Computed values

formula; symmetry; case; theory; remark; result
isolated neutral Mo–Cs diatomic system; -; lowest state found, E(AB) − E(A) − E(B); scalar-relativistic MP2; not checked against measurements; "pair potential V(r) at r = 0.8 Å 657.2 eV; pair potential V(r) at r = 0.9 Å 419.9 eV; pair potential V(r) at r = 1 Å 277.5 eV; pair potential V(r) at r = 1.1 Å 185.2 eV; pair potential V(r) at r = 1.2 Å 124.3 eV; pair potential V(r) at r = 1.3 Å 84.28 eV"
aqueous cleavage of the Si-Si bond of SiH2(OH)-SiH2CH3 (a cluster model of carbon-doped silicon) by F⁻; -; 3 additional explicit H₂O, etchant at 1 mol L⁻¹, associative reaction path; r²SCAN-D4/SMD//B3LYP-D4; this method missed its lab check; "ΔG(separated reactants → reactant complex) at 25 °C 15.5 kJ mol⁻¹; G(first intermediate, adduct) − G(separated reactants) at 25 °C 36.1 kJ mol⁻¹; G(TS2) − G(separated reactants) for the Si–Si bond-breaking step at 25 °C 80.4 kJ mol⁻¹; Gibbs free energy of the second intermediate (bond cleaved, new group on the central atom) relative to the separated reactants at 25 °C 70.3 kJ mol⁻¹; Gibbs free energy of TS3 (2 H transfers) relative to the separated reactants at 25 °C 66.1 kJ mol⁻¹; relative free energy of the product complex (PC) at 25 °C, with the sum of the isolated reactants set to zero -72.1 kJ mol⁻¹"
amorphous In-Ga-O with In:Ga = 1:1; -; "In atom (bonded to 7 O; 3.38 Å from the defect) at interstitial H (charge +1; as a hydroxyl; nearest metals In at 2.6 Å, In at 2.7 Å, In at 2.7 Å, In at 3.0 Å and Ga at 3.0 Å)"; r²SCAN; "not checked against measurements; a learned potential made the glass; includes a lasting rearrangement of the glass; without the cell's charged background, about 0.2 eV higher per unit of positive charge; with the core hole its sign may differ"; "initial-state indium 1s core-electron binding energy minus its mean value in the film without defects -0.08 eV; ΔEB(In 1s, initial state) with respect to the same site in the defect-free cell -0.20 eV"
wurtzite gallium nitride; P6₃mc; point defect Fᵢ, charge 0, spin 1/2, about Cs symmetry, nucleus: Ga with 1 F at 1.87 Å and 3 N at 1.90 to 1.92 Å, 3.03 Å from the atom with the most spin; PBEsol on HSE06 geometries; "this charge is never the stable one; the isotropic part lacks core polarization"; "gallium-69 contact hyperfine constant -0.96 MHz; dipolar hyperfine coupling T(⁶⁹Ga) (A∥ = A_iso + 2T) 0.35 MHz"
the gas-phase dissociation RhMe(CO)⁻ → Rh(CO)⁻ + CH3; -; -; ωB97M-V//ωB97X-D3(BJ); not checked against measurements; ΔE_diss(0 K) 2.67 eV
hcp cobalt; P6₃/mmc; point defect Ag_Co; RPBE; -; "on-site magnetic moment of the solute 0.1 μB; defect-induced change in total magnetic moment -1.8 μB"
amorphous HfO2 with 6.7 OH per nm²; -; reaction O-H* + MoO2Cl2 → O-MoOCl2(OH)*, 1.19 nm² cell, gas at 10 Pa; transition-state theory on ωB97M-V//r²SCAN+rVV10; "r2SCAN+rVV10 missed its lab check on sticking probabilities; a higher saddle may lie on the way; one patch of a glass that a learned potential made; the product can fall back, so it assumes a further step that takes 1 s; with estimated vibrations"; "log10 of the net rate per site in s⁻¹ at 150 °C, ignoring competing reactions -2.9; log10 of the net rate per site in s⁻¹ at 250 °C, ignoring competing reactions -2.2; log10 of the net rate per site in s⁻¹ at 350 °C, ignoring competing reactions -2.1; log10 of the net rate per site in s⁻¹ at 450 °C, ignoring competing reactions -3.4"
N at the Σ5 (310)[001] symmetric tilt grain boundary in bcc Mo; -; interstitial, 3.19 solute atoms per nm²; r²SCAN + Landauer transport; this method missed its lab check on pure metals' clean boundaries; "added area-specific resistance vs. the undoped boundary 0.331 fΩ m²; RA product 0.997 fΩ m²; mean reflection coefficient for electrons 55.0 %; Landauer conductance per unit area 0.5520 ×10¹⁵ S/m²"
substitutional F on the O site in amorphous In-Ga-O (In:Ga = 1:5); -; site-averaged value; r²SCAN; "a learned potential made the glass; not checked against measurements; some of its traps are shallow in r2SCAN, and may ionise in a larger cell"; (-1/+1) charge transition level below the CBM -0.59 eV
amorphous In-Ga-Zn oxide (In:Ga:Zn = 2:1:1); -; "In atom (neighbours O at 2.11, 2.12, 2.17, 2.20 and 2.21 Å; nearest metal Ga at 3.10 Å; 4.76 Å from the defect) at an O vacancy holding one H (charge 0; as H on metal; the missing O was bonded to 1 In, 1 Ga and 1 Zn; nearest metals Zn at 2.0 Å, Ga at 2.2 Å, In at 2.2 Å, Ga at 3.0 Å and Zn at 3.5 Å)"; LAK on r²SCAN geometries; "a learned potential made the glass; the structure isn't a minimum in HSE06; it may ionize in a larger cell; this form is never the stable one in HSE06"; "integrated s spin density within the atom's PAW sphere 0.003 electrons; l = 1 projected spin population in the atom's PAW augmentation sphere 0.005 electrons; net spin of d character in the atom's projector augmented-wave sphere 0.006 electrons"
InGaZnO₄ with an amorphous structure; -; O atom (neighbours Zn at 1.89 Å (which has 4 O), Zn at 1.91 Å (4 O), In at 2.11 Å (6 O)), quenched structure 4, no defects, broadening of 1 eV, energy axis shifted so the ZnO peak matches experiment; r²SCAN with half a core hole; "such values missed their lab check; a learned potential made the glass"; "onset energy of the oxygen K-edge NEXAFS spectrum at the 0.25 Mb level 531.36 eV; O K-edge XAS centroid (528–548 eV) 538.41 eV; energy position of peak 1 of 4 in the O K-edge X-ray absorption near-edge structure 535.7 eV; energy of the 2nd of 4 peaks in the O K-edge XANES 540.4 eV; O K-edge XAS peak energy E_peak (3rd of 4) 543.8 eV; O K-edge NEXAFS peak position (4th of 4) 547.0 eV"
α-quartz silica; -; nearest-neighbor As_Si–Fᵢ pair, spin-1/2 center with charge -1 and roughly C1 symmetry; HSE; this charge is never the stable one; "total arsenic spin population 0.43 electrons; total fluorine spin population 0.09 electrons; total oxygen spin population 0.47 electrons; total silicon spin population 0.01 electrons"
the reaction Mo((CH3)3CNH2)((CH3)3CN)(NH2)* → Mo((CH3)3CN)(NH2)* + (CH3)3CNH2* on Mo/N-terminated β-Mo2N(001); -; -; rev-vdW-DF2; "this method missed its lab check; the saddle is mainly another motion than the bond's breaking"; activation energy (Ea) relative to the adsorbed reactant state 0.57 eV
clean (110) surface of tungsten; -; one impact of a neutral 25 eV F atom, impact along the surface normal, target point offset 0.1 Å from the highest W, lateral distances 0.10 Å to top W and 1.48 Å to subsurface W (2.1 Å deep), substrate temperature 0 K; r²SCAN molecular dynamics; "not checked against measurements; the pseudopotentials make the closest collision's repulsion too high; one trajectory, not a mean"; "exit energy of the reflected F 17.47 eV; fraction of incident energy retained by the reflected F 69.9 %; θf (scattered F, from normal) 12 °; angle between the incoming and outgoing velocity vectors of the reflected fluorine 168 °"
the reaction Si(CH3)(OCH(CH2N(CH3)2)(CH3))* → SiOCH(CH2N(CH3)2)(CH3)* + CH3* on Cu(111); -; -; harmonic transition-state theory on RPBE//rev-vdW-DF2; -; "200 °C forward rate constant, log10(k/s⁻¹) -2.2; 300 °C forward rate constant, log10(k/s⁻¹) 0.4; 400 °C forward rate constant, log10(k/s⁻¹) 2.3; 300 °C reverse rate constant per site at unit coverages, log10(k/s⁻¹) 9.7"
Ti-alloyed polar Pca2₁ ZrO₂ with Ti on 6.25% of cation sites; -; one Zr₃₀Ti₂O₆₄ quasi-random supercell as a single-domain (111) film, equibiaxial strain of -3%, Voigt axes set with 1 on the long axis and 3 on the polarization vector counted from the fluorite structure; r²SCAN; not checked against measurements; "elastic stiffness coefficient c11 (Voigt notation) 417 GPa; elastic stiffness coefficient c22 (Voigt notation) 395 GPa; elastic stiffness coefficient c33 (Voigt notation) 368 GPa; elastic stiffness coefficient c23 (Voigt notation) 127 GPa; elastic stiffness coefficient c13 (Voigt notation) 126 GPa; elastic stiffness coefficient c12 (Voigt notation) 172 GPa"
H-terminated Si(111); -; "reaction GaCl3(g) + H* → GaCl2* + HCl(g) (exchange with a surface group; the two bonds swap partners) at a surface Si atom, surface supercell of 1.15 nm²"; ωB97M-V//r²SCAN+rVV10; not checked against measurements; "pre-reaction adsorption energy, negative when bound -0.54 eV; energy of the separated products relative to the separated reactants 0.20 eV; product-complex energy relative to the separated reactants (products adsorbed, not yet desorbed) -0.08 eV; desorption energy of the gaseous product 0.28 eV"
cyclo[C(CHCH₃)CHCHCHCH]* → cyclo[C(CHCH₂)CHCHCHCH]* + H* on Ru(101̄1); -; -; r²SCAN+rVV10//rev-vdW-DF2; not checked against measurements; surface reaction energy ΔE, each adsorbate in its own cell -0.50 eV
O vacancy near the Al₂O₃/4H-SiC(0001) interface; -; Al₂O₃/4H-SiC interface #2 (C-face, (0001̄)), 2.2 Å on the amorphous Al₂O₃ side, bonded to 3 Al; HISS; "one site in one model; includes a wider rearrangement of the stack; not converged with the cell's size; a lower structure may be missing; the same calculation in HSE06 missed its lab check"; defect level (+2/0) above EV of 4H-SiC 2.12 eV
amorphous In-Ga-Zn oxide (In:Ga:Zn = 1:2:1); -; "O atom (bonded to 2 In and 2 Ga; 2.93 Å from the defect) at interstitial H (charge -1; as H on metal; nearest metals In at 1.8 Å, Ga at 2.2 Å, Ga at 2.7 Å, Zn at 3.1 Å and In at 3.1 Å)"; r²SCAN; "not checked against measurements; a learned potential made the glass; usually not the lowest form at this charge; without the cell's charged background, about 0.2 eV higher per unit of positive charge; with the core hole its sign may differ"; "initial-state oxygen 1s core-electron binding energy minus its mean value in the film without defects 0.62 eV; ΔEB(O 1s, initial state) with respect to the same site in the defect-free cell -0.06 eV"
polar orthorhombic (Pca21) HfO2 with Gd on 3.12% of the cation sites and Ta on 3.12% of the cation sites; -; stress-free, one quasi-random Hf30GdTaO64 cell, uniform polarization reversal through the tetragonal structure; r²SCAN; not checked against measurements; "polarization reversal barrier 76.5 meV per formula unit; total energy change on polarization reversal with the dopant configuration frozen -2.1 meV per formula unit; half of the polarisation reversal 2P_s along the c-axis 51.6 μC/cm2"
5-layer stack of BN in Ab Ca Ac Ba Ab stacking; -; anion positions in capital letters, lowest atomic plane first; LDA; not checked against measurements; "van der Waals gap between the facing atomic planes of layers 1 and 2 from the bottom 3.223 Å; van der Waals gap between the facing atomic planes of layers 2 and 3 from the bottom 3.254 Å; van der Waals gap between the facing atomic planes of layers 3 and 4 from the bottom 3.229 Å; van der Waals gap between the facing atomic planes of layers 4 and 5 from the bottom 3.247 Å"
HNEt2 adsorbed on bare Ge(100), with buckled dimers (p(2×2)); -; coverage 0.78 per nm², intact; r²SCAN+rVV10; -; "adsorption-induced deformation energy of the surface 0.17 eV; ΔE_def of the adsorbate 0.15 eV; adsorbate-slab interaction energy, excluding deformation energies -1.95 eV; nonlocal dispersion component of E_ads -0.37 eV"
gaseous BeO; -; name: beryllium monoxide; ωB97X-D3(BJ); -; distance between Be and O 1.325 Å